Task: estimate the PET-OMAD-S (machine-learned potential) result for Al5N3PBi (#160).
Answer: lowest optical phonon at the zone centre (negative if imaginary) -29.02 cm⁻¹

Task: estimate the PBEsol result for La2ZrN2Se2 (#139).
Answer: lowest optical phonon at the zone centre (negative if imaginary) -252.8 cm⁻¹

Task: estimate the PET-MAD-S 1.6 (machine-learned potential) result for Ta4Ge3P (#166).
Answer: lowest optical phonon at the zone centre (negative if imaginary) 49.26 cm⁻¹

Task: estimate the MACE-MPA-0 (machine-learned potential) result for KP3O8 (#12).
Answer: lowest optical phonon at the zone centre (negative if imaginary) -46.12 cm⁻¹

Task: estimate the rVV10 result for C16H6Cl2N4 (#14) (at a pressure of 1 GPa).
Answer: lowest optical phonon at the zone centre (negative if imaginary) 22.72 cm⁻¹

Task: estimate the HSE06+D3(BJ) result for C38H40Cl6N6O2S2 (#2) (at a pressure of 2 GPa) (remark: doubtful: the cell isn't fully relaxed).
Answer: lowest optical phonon at the zone centre (negative if imaginary) 33.96 cm⁻¹

Task: estimate the MACE-MPA-0 (machine-learned potential) result for U2PN2 (I4/mmm).
Answer: lowest optical phonon at the zone centre (negative if imaginary) 102.9 cm⁻¹

Task: estimate the MACE-MPA-0 (machine-learned potential) result for SrTaNiAs2 (I-4m2).
Answer: lowest optical phonon at the zone centre (negative if imaginary) 68.50 cm⁻¹

Q: What does EAM (force field) give for CoPdNi6 (#187)?
A: The lowest optical phonon at the zone centre (negative if imaginary) is 110.6 cm⁻¹.

Task: estimate the SevenNet-0 (machine-learned potential) result for In5N2Sb3 (#71).
Answer: lowest optical phonon at the zone centre (negative if imaginary) -287.0 cm⁻¹

Q: What does PBEsol give for ordered SrCd0.5Zn0.5OSe (#156)?
A: The lowest optical phonon at the zone centre (negative if imaginary) is 48.98 cm⁻¹, the mean electronic relative permittivity is 5.512 and the long-wavelength refractive index (mean over directions) is 2.348.

Task: estimate the PBEsol result for La6MoO12 (#148).
Answer: lowest optical phonon at the zone centre (negative if imaginary) 84.00 cm⁻¹, mean electronic relative permittivity 5.049, long-wavelength refractive index (mean over directions) 2.247 and birefringence (extraordinary less ordinary index) -0.080

Q: What does EAM (force field) give for Ag3Cu5 (#8)?
A: The lowest optical phonon at the zone centre (negative if imaginary) is 50.81 cm⁻¹.

Task: estimate the MACE-MPA-0 (machine-learned potential) result for Ca3MgTe4O16 (C2).
Answer: lowest optical phonon at the zone centre (negative if imaginary) 92.61 cm⁻¹

Task: estimate the HSE06 result for In3AlNSb3 (#156).
Answer: lowest optical phonon at the zone centre (negative if imaginary) 26.46 cm⁻¹

Task: estimate the PET-OMat-S (machine-learned potential) result for Co2Se3 (R-3).
Answer: lowest optical phonon at the zone centre (negative if imaginary) 107.5 cm⁻¹